Computed values

Compound & Symmetry & Method & Remark & Mixing enthalpy with respect to Fm-3m SnSe and Fm-3m SrSe [meV per atom] \\
\hline
SrSnSe2 & P4/mmm & DFT-r2SCAN & doubtful: the cell and its end members may not have kept one structure & 17.27 \\